Simulation summary

Crystal	Space group	Case	Functional	Result	observed
Mn2Co(001) surface	Cmcm	-	r2SCAN	work function 3.75 eV	-
SrScIO6	P312	temperature: 300	r2SCAN	lattice thermal conductivity in its best direction at 300 K by the Boltzmann equation in r2SCAN 6.56 W/(m K); mean lattice thermal conductivity with one isotope of each element at 300 K by the Boltzmann equation in r2SCAN 5.76 W/(m K); share of the heat-carrying phonons' scattering that is by four-phonon collisions at 300 K by the Boltzmann equation in r2SCAN 5.2 %; free path beyond which half of the heat is carried at 300 K by the Boltzmann equation in r2SCAN 26.4 nm; lattice thermal conductivity along a at 300 K by the Boltzmann equation in r2SCAN 6.56 W/(m K); lattice thermal conductivity along b at 300 K by the Boltzmann equation in r2SCAN 6.56 W/(m K)	-
manganese orthogermanate	Fd-3m	-	r2SCAN+U	volume 11.2 Å³/atom	-
chalcopyrite copper aluminum diselenide	-	donors: 5, acceptors: 5, bias: 0.3, share: 33	HSE06's form (at 33% exact exchange) with spin-orbit coupling, on the junction's k-mesh	theoretical band gap of the junction's crystal, with spin-orbit coupling 2.65 eV	-
RuRhGa2	Fm-3m	spin-orbit: if heavy	linear response in r2SCAN	electron-phonon coupling λ 0.17	-
EuGd3S4	R-3m	-	r2SCAN	shear modulus 51 GPa; Young's modulus 126 GPa	-
SbTeSe4	P2/m	-	Eliashberg theory (on r2SCAN's linear response, with PBEsol's spin-orbit correction)	coherence length without defects in r2SCAN, with any correction for spin-orbit coupling 38 nm; product of λ and the phonons' mean square energy in r2SCAN, with any correction for spin-orbit coupling 104 meV²; logarithmic mean energy of the phonons that couple in r2SCAN, with any correction for spin-orbit coupling 8.4 meV	-
Cd3SeS2	Imm2	-	DD-r2SCANH with spin-orbit coupling	theoretical band gap 2.20 eV	-
sulvanite copper niobium selenide	P-43m	-	HSEsol	electronic permittivity 6.24; lowest optical vibration at Γ 75 cm⁻¹; highest vibration at Γ, with the longitudinal shift 334 cm⁻¹	-
Na2TeO4	P21/c	-	the Bethe-Salpeter equation (on r2SCAN's bands)	binding energy of the lowest singlet exciton by the Bethe-Salpeter equation 1.215 eV; height of the lowest singlet exciton above the lowest triplet 239.2 meV; best-polarised oscillator strength of the first bright exciton 2.2 per nm³; total oscillator strength of the first bright exciton 0.73 per nm³; separation of the lowest singlet from the first that isn't dark 98 meV; height of the first bright exciton above the lowest singlet 800 meV	-
Ca4MnFe3O10	P2_1/c	-	r2SCAN+U	density 4.05 g/cm³; energy above competing phases 7 meV/atom	-
antifluorite magnesium germanide	-	-	Boltzmann equation in r2SCAN	share of the lattice thermal conductivity that is tunnelling between modes at 300 K by the Boltzmann equation in r2SCAN 2.00 %; ratio of the best direction's lattice thermal conductivity to the worst's at 300 K by the Boltzmann equation in r2SCAN 1.00; lattice thermal conductivity in r2SCAN at 300 K in the worst direction 10.12 W/(m K); mean width of the phonons, as a share of their frequency, at 300 K by the Boltzmann equation in r2SCAN 1.10 %; mean lattice thermal conductivity at 300 K by the Boltzmann equation in r2SCAN 10.12 W/(m K)	thermal conductivity 6.6 W/(m K) (antifluorite, lattice part)